post-reaction complex of the silylation MoI4 + Si2H6 → Mo(SiH3)I3 + SiH3I in the gas phase, triplet
functional: ωB97X-D3(BJ)
Si–I distance (bond formed in the reaction): 2.45 Å
Mayer bond order (MBO) of the Si–I bond created during the reaction: 1.04